| Crystal | Symmetry | Case | Functional | Remark | Result |
|---|---|---|---|---|---|
| carbon (C) | #227 | point defect Pt_{C}, charge +1, spin 1/2, about C3v symmetry, nucleus: C with 4 C at 1.52 to 1.54 Å, 3.65 Å from the atom with the most spin, mean of 3 alike | r2SCAN on HSE06 geometries | in a test radical the isotropic part was over 25% off the all-electron value | isotropic ¹³C hyperfine coupling a 8.23 MHz; axial ¹³C hyperfine coupling b (A∥ = a + 2b) 1.31 MHz |
| 4H-carborundum | - | (Mg_{Si}–O_{C}) defect complex, 4H polytype, charge -1, spin 1/2, on the hexagonal site of C and the quasi-cubic site of Si, about Cs symmetry, nucleus: C with 4 Si at 1.88 to 1.90 Å, 4.45 Å from the atom with the most spin | DD-PBE0 on HSE06 geometries | - | isotropic ¹³C hyperfine coupling a 28.4 MHz; axial ¹³C hyperfine coupling b (A∥ = a + 2b) 1.95 MHz; net spin on the atom (in its Voronoi cell) 0.022 electrons |